First-principles data

S at the Σ11 [1-10] symmetric tilt grain boundary with (113) boundary plane in fcc Rh (1.19 solute atoms per nm²) was studied in r2SCAN meta-GGA (remark: this method missed its lab check), where its min. E_seg, E(most stable segregation site) − E(most stable site in bulk Rh) equals -0.64 eV.